With r2SCAN with HSE06 band edges, we obtain for Mg on Ta's site in Mg2TaN3 (C2/m) (remark: further charges may be stable) a transition level above valence band (0/-1) of 0.00 eV, a transition level below conduction band (0/-1) of 2.13 eV, a transition level above valence band (-1/-2) of 0.01 eV, a transition level below conduction band (-1/-2) of 2.12 eV, a transition level above valence band (-2/-3) of 0.03 eV and a transition level below conduction band (-2/-3) of 2.10 eV.
Calculations on the (10-10) surface of LaCrTeO6 (P-31c) (ending in Cr (out of CrTe) over half a plane of O, half a plane of O, Te (out of CrTe) and La2O4) with r2SCAN+U yield a moment within spheres of topmost atoms (Cr) of 2.29 μB.
Calculations on As in dilute solid solution in Cu₂GeS₃ (copper germanium sulphide) (Imm2, No. 44) with DFT-r2SCAN (remark: it replaces S; with a chemical potential of -0.6 eV for the replaced atom) yield a heat of solution from its element of 0.02 eV.
Calculations on a C2 Cu1 K2 O6(010) slab (Fdd2, No. 43) (top layer O, then O, a half layer of C and KO) with DFT-r2SCAN yield an outer atoms move out from slab middle (O) of -0.27 Å.
Calculations on the (011) surface of Ag2GeO3 (P212121) (ending in half a plane of Ag over Ag) with DFT-r2SCAN yield a tensile surface stress averaged over directions of -0.9 N/m.
With DFT-HSE06, we obtain for a F6 Ge2 Sr1(110) slab (C2/m, No. 12) (top layer F, then Ge, from the bulk band edges) an ionization energy of 6.86 eV.
With DFT-r2SCAN, we obtain for an As1 Ca1 O5 Sc1(100) slab (C2/c, No. 15) (top layer O, then O and CaScOAs) a surface energy of 0.53 J/m².
Calculations on At2 Gd2 Ge1 (P-3m1, No. 164) with DFT-HSE06 yield a computed layer band gap of 0.57 eV.